DFT results

crystal & space group & method & remark & mixing enthalpy with respect to I4/mmm YMn$_2$Si$_2$ and I4/mmm YRu$_2$Si$_2$ [meV/atom] & Poisson's ratio from the Hill-averaged bulk and shear moduli & longitudinal wave speed c$_L$ in a polycrystal [km s⁻¹] & polycrystalline transverse sound velocity [km s⁻¹] & Θ$_D$ (elastic) [K] \\
\hline
RuMn$_3$Y$_2$Si$_4$ & #21 & DFT-PBEsol & doubtful: it relaxed to a cell whose proportions differ from the given one's by over 8% & 18.15 & 0.284 & 6.465 & 3.553 & 473.4 \\